RPBE//r2SCAN+rVV10 run on clean InAs(111)B-2×2, neutral Sb atom on As's site, 1.92 nm² cell (remark: r2SCAN+rVV10 missed its lab check) finished: energy of the substituent replacing an adatom relative to layer 5 (negative if favourable) = -0.46 eV, segregation energy to an adatom-bearing site of the outermost atomic layer from the fifth (negative values favor segregation) = -0.09 eV, E_seg from atomic layer 5 to a 3-fold surface-layer site (negative if favourable) = -0.19 eV, ΔE_seg from the 5th to the 3rd atomic layer (negative favours segregation) = -0.03 eV